Simulation summary

Formula, Symmetry, Case, Method, Average volume per atom [A^3/atom]
GeSiO4, I-4, -, WC, 14.6
Hf4ZrC2N3, No. 44, +0.5% biaxial strain in the (001) plane, MACE-MPA-0 (machine-learned potential), 12.2